First-principles data

r2SCAN shifted to the HSE06 gap gives RaBi2F8 [C2/m] an onset of direct absorption at 1 per μm of 6.23 eV, a calculated onset above band gap of 0.55 eV, an onset of direct absorption at 10 per μm of 6.30 eV, a direct absorption at 589 nm of 0.00 per μm and an efficiency of an ideal solar cell 0.5 μm thick by direct absorption of 0.0 %.
r2SCAN shifted to the HSE06 gap gives Nb$_3$O$_7$F [No. 8] an onset of direct absorption at 1 per μm of 4.82 eV, a calculated onset above band gap of 0.93 eV, an onset of direct absorption at 10 per μm of 5.10 eV, a direct absorption at 589 nm of 0.00 per μm and an efficiency of an ideal solar cell 0.5 μm thick by direct absorption of 0.0 %.
r2SCAN shifted to the HSE06 gap gives K$_2$Mg(SO$_4$)$_2$·2H$_2$O [No. 2] an onset of direct absorption at 1 per μm of 8.57 eV, a calculated onset above band gap of 1.22 eV, an onset of direct absorption at 10 per μm of 9.37 eV, a direct absorption at 589 nm of 0.00 per μm and an efficiency of an ideal solar cell 0.5 μm thick by direct absorption of 0.0 %.
r2SCAN shifted to the HSE06 gap gives Y2SiO4(CO3) [P-1] an onset of direct absorption at 1 per μm of 7.05 eV, a calculated onset above band gap of 0.17 eV, an onset of direct absorption at 10 per μm of 7.67 eV, a direct absorption at 589 nm of 0.00 per μm and an efficiency of an ideal solar cell 0.5 μm thick by direct absorption of 0.0 %.
r2SCAN+U+rVV10 shifted to the HSE06 gap gives Fe$_2$O(CO$_3$)$_2$ [No. 15] an onset of direct absorption at 1 per μm of 4.12 eV, a calculated onset above band gap of 0.09 eV, an onset of direct absorption at 10 per μm of 4.32 eV, a direct absorption at 589 nm of 0.00 per μm and an efficiency of an ideal solar cell 0.5 μm thick by direct absorption of 0.0 %.
r2SCAN shifted to the HSE06 gap gives P$_4$ON$_6$ [No. 7] an onset of direct absorption at 1 per μm of 6.14 eV, a calculated onset above band gap of 0.24 eV, an onset of direct absorption at 10 per μm of 6.41 eV, a direct absorption at 589 nm of 0.00 per μm and an efficiency of an ideal solar cell 0.5 μm thick by direct absorption of 0.0 %.
r2SCAN shifted to the HSE06 gap predicts that RbK2ZnH5 [I4/mcm] has an onset of direct absorption at 1 per μm of 4.56 eV, a calculated onset above band gap of 0.06 eV, an onset of direct absorption at 10 per μm of 5.50 eV, a direct absorption at 589 nm of 0.00 per μm and an efficiency of an ideal solar cell 0.5 μm thick by direct absorption of 0.0 %.
r2SCAN+U shifted to the HSE06 gap predicts that NaCr(SO$_4$)$_2$ [No. 147] has an onset of direct absorption at 1 per μm of 5.09 eV, a calculated onset above band gap of 0.07 eV, an onset of direct absorption at 10 per μm of 5.36 eV, a direct absorption at 589 nm of 0.00 per μm and an efficiency of an ideal solar cell 0.5 μm thick by direct absorption of 0.0 %.
r2SCAN shifted to the HSE06 gap predicts that NaLa(SO$_4$)$_2$·H$_2$O [No. 152] has an onset of direct absorption at 1 per μm of 7.76 eV, a calculated onset above band gap of 0.02 eV, an onset of direct absorption at 10 per μm of 7.87 eV, a direct absorption at 589 nm of 0.00 per μm and an efficiency of an ideal solar cell 0.5 μm thick by direct absorption of 0.0 %.
r2SCAN+U+rVV10 shifted to the HSE06 gap predicts that MgCoBr$_4$ [No. 12] has an onset of direct absorption at 1 per μm of 3.90 eV, a calculated onset above band gap of 0.23 eV, an onset of direct absorption at 10 per μm of 4.51 eV, a direct absorption at 589 nm of 0.00 per μm and an efficiency of an ideal solar cell 0.5 μm thick by direct absorption of 0.1 %.
r2SCAN+rVV10 shifted to the HSE06 gap predicts that RbPbPmCl$_6$ [No. 163] (remark: 4f levels left out) has an onset of direct absorption at 1 per μm of 5.70 eV, a calculated onset above band gap of 0.04 eV, an onset of direct absorption at 10 per μm of 5.70 eV, a direct absorption at 589 nm of 0.00 per μm and an efficiency of an ideal solar cell 0.5 μm thick by direct absorption of 0.0 %.
r2SCAN+U shifted to the HSE06 gap predicts that Fe$_4$O(PO$_4$)$_2$ [No. 14] has an onset of direct absorption at 1 per μm of 3.95 eV, a calculated onset above band gap of 0.77 eV, an onset of direct absorption at 10 per μm of 5.69 eV, a direct absorption at 589 nm of 0.00 per μm and an efficiency of an ideal solar cell 0.5 μm thick by direct absorption of 0.3 %.
r2SCAN shifted to the HSE06 gap gives sodium barium orthovanadate (NaBaVO$_4$) [No. 63] an onset of direct absorption at 1 per μm of 5.30 eV, a calculated onset above band gap of 0.31 eV, an onset of direct absorption at 10 per μm of 5.38 eV, a direct absorption at 589 nm of 0.00 per μm and an efficiency of an ideal solar cell 0.5 μm thick by direct absorption of 0.0 %.
r2SCAN+rVV10 shifted to the HSE06 gap predicts that C$_8$H$_{12}$Ag$_2$N$_4$O$_6$S [No. 15] has an onset of direct absorption at 1 per μm of 2.79 eV, a calculated onset above band gap of 0.14 eV, an onset of direct absorption at 10 per μm of 4.76 eV, a direct absorption at 589 nm of 0.00 per μm and an efficiency of an ideal solar cell 0.5 μm thick by direct absorption of 6.0 %.
r2SCAN+U shifted to the HSE06 gap predicts that Sr2MnHfO6 [I4/m] has an onset of direct absorption at 1 per μm of 3.81 eV, a calculated onset above band gap of 0.35 eV, an onset of direct absorption at 10 per μm of 3.95 eV, a direct absorption at 589 nm of 0.00 per μm and an efficiency of an ideal solar cell 0.5 μm thick by direct absorption of 0.3 %.
r2SCAN+rVV10 shifted to the HSE06 gap gives Sr$_2$SeS [No. 160] an onset of direct absorption at 1 per μm of 3.73 eV, a calculated onset above band gap of 0.45 eV, an onset of direct absorption at 10 per μm of 3.97 eV, a direct absorption at 589 nm of 0.00 per μm and an efficiency of an ideal solar cell 0.5 μm thick by direct absorption of 0.4 %.